LiAgGeS3 (P21) was studied in PET-MAD-S 1.6 (machine-learned potential) (remark: without LO-TO splitting), where its top zone-centre optical mode equals 418 1/cm. Within PBE+U, MgFeF4 (Cmmm) ([001] axis strained uniaxially by -1.5%) is found to have a net magnetic moment μ of 0.67 μB/atom.